ABC-type thermal ALD of Ru on Ru(0001) (A = Ru(acac)3, B = CH3CH2I, C = H2) (doses: 10 Pa for 2 s then 100 Pa for 10 s then 100 Pa for 10 s, with 5 s purges, acac: acetylacetonate) was studied in a mean-field microkinetic model on r2SCAN+rVV10//rev-vdW-DF2 (worse than guessing on published processes) (remark: this model missed its lab check; the model has no sink for the precursor's carbon, so any that stays limits growth; no growth of Ru, with solid C favoured; that may be false, as this functional puts deposition too far uphill), where its net Ru GPC at 100 °C equals 0.00 atoms/nm².